Relaxed structures from a DFT study of these cases:
- solid Lu(C10H10F7O2)3(bipy) (C10H10F7O2 has SMILES CC(C)(C)C(=O)C=C([O-])C(F)(F)C(F)(F)C(F)(F)F); molecular crystal, hypothetical packing copied from the Dy analogue
- gaseous Lu(C10H10F7O2)3(bipy) (C10H10F7O2 has SMILES CC(C)(C)C(=O)C=C([O-])C(F)(F)C(F)(F)C(F)(F)F); hypothetical packing copied from the Dy analogue

They can include metastable forms, forms that only their symmetry keeps from distorting, and reference structures, such as a clean host or a free molecule. Many lattices were held, and may come from another functional.

The crystal (LuC40H38N2O6F21), relaxed in rev-vdW-DF2 with the lattice free:
{"group": "P2_1/c", "cell": {"a": 13.571, "b": 20.298, "c": 17.608, "beta": 109.97}, "sites": [["C", "4e", 0.0001, 0.076, 0.3569], ["C", "4e", 0.0005, 0.0322, 0.2965], ["C", "4e", 0.0022, 0.5949, 0.971], ["C", "4e", 0.0458, 0.2133, 0.7544], ["C", "4e", 0.0528, 0.6959, 0.06], ["C", "4e", 0.0848, 0.6251, 0.0465], ["C", "4e", 0.0903, 0.5825, 0.1198], ["C", "4e", 0.101, 0.0245, 0.2755], ["C", "4e", 0.1381, 0.5487, 0.7798], ["C", "4e", 0.1396, 0.1286, 0.9835], ["C", "4e", 0.1406, 0.211, 0.1898], ["C", "4e", 0.1482, 0.0071, 0.0107], ["C", "4e", 0.153, 0.2313, 0.7484], ["C", "4e", 0.1555, 0.6815, 0.3752], ["C", "4e", 0.1714, 0.6173, 0.3542], ["C", "4e", 0.1922, 0.6257, 0.0357], ["C", "4e", 0.1988, 0.1693, 0.7233], ["C", "4e", 0.214, 0.069, 0.012], ["C", "4e", 0.2191, 0.7313, 0.3629], ["C", "4e", 0.2287, 0.249, 0.3326], ["C", "4e", 0.2382, 0.1709, 0.6582], ["C", "4e", 0.2563, 0.5587, 0.7926], ["C", "4e", 0.272, 0.0613, 0.9513], ["C", "4e", 0.2789, 0.1146, 0.635], ["C", "4e", 0.2896, 0.0812, 0.0983], ["C", "4e", 0.2961, 0.715, 0.3306], ["C", "4e", 0.3073, 0.6493, 0.3105], ["C", "4e", 0.3136, 0.1199, 0.5599], ["C", "4e", 0.3366, 0.6929, 0.6048], ["C", "4e", 0.3679, 0.0955, 0.9636], ["C", "4e", 0.3872, 0.6284, 0.2755], ["C", "4e", 0.4258, 0.0861, 0.913], ["C", "4e", 0.4288, 0.1437, 0.5808], ["C", "4e", 0.4352, 0.6475, 0.631], ["C", "4e", 0.4568, 0.5426, 0.2233], ["C", "4e", 0.4584, 0.6728, 0.2618], ["C", "4e", 0.463, 0.6154, 0.5605], ["C", "4e", 0.4716, 0.1505, 0.2746], ["C", "4e", 0.4723, 0.0842, 0.2946], ["C", "4e", 0.4789, 0.1361, 0.5137], ["F", "4e", 0.0824, 0.0463, 0.1973], ["F", "4e", 0.0829, 0.5807, 0.7102], ["F", "4e", 0.1204, 0.5792, 0.8435], ["F", "4e", 0.1832, 0.0618, 0.3248], ["F", "4e", 0.2506, 0.1637, 0.5039], ["F", "4e", 0.2525, 0.6608, 0.5539], ["F", "4e", 0.2746, 0.6238, 0.7859], ["F", "4e", 0.2827, 0.5254, 0.7358], ["F", "4e", 0.3043, 0.0597, 0.5225], ["F", "4e", 0.3131, 0.7108, 0.671], ["F", "4e", 0.3183, 0.5383, 0.8667], ["F", "4e", 0.3533, 0.7483, 0.5685], ["F", "4e", 0.3906, 0.566, 0.5283], ["F", "4e", 0.4175, 0.5999, 0.6794], ["F", "4e", 0.4188, 0.1663, 0.4449], ["F", "4e", 0.4251, 0.6649, 0.9612], ["F", "4e", 0.4334, 0.2093, 0.6007], ["F", "4e", 0.4474, 0.6626, 0.501], ["F", "4e", 0.4817, 0.1858, 0.8238], ["F", "4e", 0.4904, 0.0722, 0.4976], ["F", "4e", 0.4911, 0.1097, 0.647], ["H", "4e", 0.0059, 0.1257, 0.5823], ["H", "4e", 0.0102, 0.6988, 0.8051], ["H", "4e", 0.0131, 0.2439, 0.2763], ["H", "4e", 0.0259, 0.5452, 0.959], ["H", "4e", 0.0264, 0.1981, 0.436], ["H", "4e", 0.0529, 0.7272, 0.0087], ["H", "4e", 0.0534, 0.1717, 0.7959], ["H", "4e", 0.0718, 0.1025, 0.3896], ["H", "4e", 0.0753, 0.0916, 0.5223], ["H", "4e", 0.0856, 0.1212, 0.9212], ["H", "4e", 0.0898, 0.5008, 0.4502], ["H", "4e", 0.091, 0.2243, 0.1277], ["H", "4e", 0.0927, 0.1342, 0.0234], ["H", "4e", 0.0944, 0.6917, 0.4009], ["H", "4e", 0.1034, 0.1693, 0.2094], ["H", "4e", 0.1065, 0.0131, 0.0541], ["H", "4e", 0.1085, 0.7175, 0.1157], ["H", "4e", 0.1247, 0.5763, 0.3636], ["H", "4e", 0.1835, 0.1748, 0.9858], ["H", "4e", 0.1885, 0.6568, 0.9835], ["H", "4e", 0.1981, 0.537, 0.5277], ["H", "4e", 0.1997, 0.2044, 0.3538], ["H", "4e", 0.2095, 0.7176, 0.8785], ["H", "4e", 0.2164, 0.5758, 0.0253], ["H", "4e", 0.2166, 0.1936, 0.1878], ["H", "4e", 0.2326, 0.2157, 0.6231], ["H", "4e", 0.2364, 0.211, 0.8764], ["H", "4e", 0.2453, 0.0815, 0.1403], ["H", "4e", 0.2532, 0.6456, 0.0896], ["H", "4e", 0.3075, 0.2384, 0.3308], ["H", "4e", 0.3298, 0.129, 0.1042], ["H", "4e", 0.347, 0.7467, 0.8214], ["H", "4e", 0.3497, 0.0423, 0.1178], ["H", "4e", 0.4014, 0.1259, 0.017], ["H", "4e", 0.417, 0.1849, 0.2869], ["H", "4e", 0.4187, 0.0644, 0.323], ["H", "4e", 0.4542, 0.0099, 0.7099], ["H", "4e", 0.4591, 0.7244, 0.2787], ["Lu", "4e", 0.2477, 0.0107, 0.7683], ["N", "4e", 0.2447, 0.6013, 0.322], ["N", "4e", 0.3872, 0.5639, 0.2565], ["O", "4e", 0.0735, 0.0046, 0.7469], ["O", "4e", 0.1753, 0.5528, 0.1564], ["O", "4e", 0.1994, 0.1174, 0.7638], ["O", "4e", 0.2308, 0.0246, 0.8906], ["O", "4e", 0.2914, 0.0579, 0.6672], ["O", "4e", 0.4021, 0.0529, 0.8476]]}

A free molecule (40 C, 21 F, 38 H, 1 Lu, 2 N and 6 O atoms), relaxed in rev-vdW-DF2:
108
pbc="F F F"
H -5.435 -3.741 -1.67
H -0.039 -3.043 -6.063
H -5.046 -2.855 0.662
H 1.954 -1.804 -5.132
H -3.632 -3.503 -3.359
H -2.024 -3.379 -4.61
H 2.527 -2.891 2.72
H -4.391 1.942 -0.595
H 2.744 3.319 0.138
H -2.852 -1.746 1.159
H 1.828 -0.946 -2.784
H 1.406 -4.434 3.907
H -0.133 -4.889 3.134
H -0.069 -4.59 4.891
H -2.075 -3.206 3.058
H -1.832 -1.536 3.626
H -1.89 -2.881 4.802
H 0.305 -2.204 5.769
H 0.427 -0.841 4.624
H 1.756 -2.023 4.75
H -1.334 1.784 -4.074
H -2.115 0.205 -4.282
H -2.723 1.618 -5.19
H -4.445 -0.224 -3.307
H -5.031 1.136 -4.303
H -5.358 1.107 -2.551
H -2.614 3.7 -2.901
H -4.273 3.432 -2.308
H -3.949 3.46 -4.058
H 4.08 0.858 2.462
H 2.643 0.034 3.125
H 3.555 1.197 4.134
H 1.462 2.502 4.598
H 0.493 1.382 3.589
H 0.455 3.131 3.264
H 4.012 3.347 1.969
H 3.449 3.674 3.621
H 2.514 4.287 2.239
F 6.535 -2.712 -0.679
F 6.545 -0.629 -1.378
F 6.543 -1.054 0.771
F -4.751 1.99 4.656
F -3.074 3.332 5.12
F -4.544 3.914 3.605
F 5.393 2.352 -4.574
F 4.284 4.204 -4.177
F 3.347 2.583 -5.331
F 3.842 -3.72 -0.285
F 4.539 -2.698 1.558
F -4.157 0.168 2.494
F -4.911 2.077 1.656
F 1.362 2.684 -3.434
F 2.468 4.086 -2.115
F 4.137 -1.587 -1.766
F 4.127 -0.198 -0.024
F -2.238 3.143 2.438
F -2.143 1.318 3.71
F 3.521 0.874 -3.215
F 4.602 2.401 -2.017
O 1.696 -1.686 -0.273
O -1.802 0.531 0.962
O 1.09 0.934 -1.487
O -0.373 -1.806 1.517
O -1.573 0.615 -1.75
O 0.985 0.716 1.225
C -4.495 -3.257 -1.402
C -0.045 -2.652 -5.044
C -4.286 -2.769 -0.115
C 1.057 -1.969 -4.536
C -3.483 -3.121 -2.349
C -1.159 -2.836 -4.23
C 1.842 -2.469 1.989
C -3.426 1.444 -0.55
C 2.13 2.427 0.07
C -3.071 -2.147 0.168
C 0.995 -1.489 -3.229
C -2.286 -2.489 -1.991
C -1.149 -2.322 -2.928
C 2.328 -2.177 0.721
C -2.91 1.1 0.692
C 1.775 1.963 -1.192
C 0.468 -2.315 2.319
C -2.698 1.193 -1.748
C 1.757 1.727 1.248
N -2.099 -1.999 -0.744
N -0.08 -1.652 -2.446
C 0.32 -4.258 3.915
C -1.548 -2.584 3.798
C 0.662 -1.907 4.77
C -2.304 1.288 -4.227
C -4.61 0.866 -3.321
C -3.547 3.144 -3.082
C 3.2 0.981 3.114
C 1.102 2.295 3.577
C 3.114 3.436 2.599
C 6.067 -1.466 -0.426
C -3.866 2.867 4.123
C 4.168 2.862 -4.293
C 3.794 -2.527 0.408
C -3.761 1.376 1.947
C 2.288 2.754 -2.421
C 4.508 -1.442 -0.46
C -2.982 2.164 3.047
C 3.64 2.218 -2.974
C -0.03 -2.774 3.697
C -3.286 1.625 -3.099
C 2.301 2.137 2.624
Lu -0.196 -0.459 -0.281

A free molecule (40 C, 21 F, 38 H, 1 Lu, 2 N and 6 O atoms), relaxed in rev-vdW-DF2:
108
pbc="F F F"
H -5.857 0.82 -2.814
H -0.387 -1.127 -6.709
H -5.472 0.783 -0.319
H 1.743 -1.573 -5.43
H -3.985 0.213 -4.326
H -2.423 -0.469 -5.45
H -0.088 -4.603 1.55
H -1.665 4.285 0.089
H 4.436 0.181 1.131
H -3.193 0.14 0.517
H 1.711 -1.316 -2.94
H -2.076 -5.219 2.533
H -2.608 -4.529 4.083
H -0.885 -4.495 3.652
H -3.766 -3.703 1.307
H -3.774 -1.949 1.64
H -4.285 -3.102 2.906
H -2.63 -2.023 4.472
H -2.002 -0.922 3.204
H -0.888 -1.995 4.089
H 0.951 4.934 -1.941
H -0.158 5.834 -3.01
H -0.539 5.655 -1.28
H 0.799 2.937 -3.582
H -0.309 3.919 -4.585
H -0.79 2.291 -4.033
H -2.83 4.656 -1.898
H -2.92 3.239 -2.976
H -2.442 4.83 -3.629
H 2.496 -2.15 4.642
H 3.061 -2.675 3.032
H 1.352 -2.226 3.265
H 1.919 0.254 5.096
H 0.727 0.23 3.757
H 1.997 1.477 3.798
H 4.87 -0.89 3.061
H 4.315 -0.378 4.669
H 4.447 0.821 3.364
F 5.353 -4.659 -0.973
F 4.24 -5.842 0.497
F 3.832 -6.094 -1.651
F -3.384 2.945 4.987
F -4.228 4.525 3.712
F -5.317 2.642 3.987
F 3.937 4.343 -2.055
F 4.915 3.308 -0.382
F 2.742 3.136 -0.667
F 1.199 -4.952 -1.787
F 1.556 -5.629 0.296
F -1.815 4.323 2.438
F -1.148 2.449 3.423
F 5.492 0.585 -0.878
F 4.31 -0.35 -2.506
F 3.252 -3.287 -1.741
F 3.361 -3.299 0.48
F -3.472 1.199 2.744
F -4.103 2.935 1.509
F 3.114 1.949 -3.12
F 5.307 2.195 -2.933
O 0.71 -2.361 -0.778
O -0.982 1.179 1.081
O 1.982 0.199 -1.121
O -1.366 -1.618 0.838
O -0.278 1.726 -1.511
O 1.19 -0.477 1.392
C -4.886 0.544 -2.4
C -0.351 -1.027 -5.623
C -4.679 0.525 -1.022
C 0.825 -1.274 -4.922
C -3.835 0.204 -3.247
C -1.491 -0.654 -4.917
C -0.184 -3.652 1.035
C -1.295 3.272 -0.045
C 3.408 0.065 0.804
C -3.416 0.175 -0.55
C 0.816 -1.134 -3.535
C -2.593 -0.14 -2.699
C -1.424 -0.526 -3.524
C 0.641 -3.409 -0.06
C -1.327 2.403 1.039
C 3.114 0.261 -0.54
C -1.187 -2.73 1.43
C -0.785 2.87 -1.312
C 2.4 -0.303 1.735
N -2.396 -0.139 -1.361
N -0.276 -0.763 -2.851
C -1.904 -4.397 3.246
C -3.577 -2.938 2.078
C -1.898 -1.919 3.655
C -0.109 5.142 -2.153
C -0.253 3.208 -3.746
C -2.356 4.161 -2.758
C 2.384 -1.984 3.558
C 1.778 0.419 4.016
C 4.172 -0.222 3.589
C 4.142 -5.196 -0.686
C -4.081 3.19 3.855
C 3.933 3.213 -1.307
C 1.59 -4.528 -0.535
C -1.885 2.945 2.379
C 4.267 0.601 -1.503
C 3.076 -4.058 -0.629
C -3.376 2.56 2.614
C 4.15 1.979 -2.23
C -2.131 -3.025 2.604
C -0.868 3.845 -2.495
C 2.714 -0.515 3.222
Lu -0.098 -0.272 -0.425
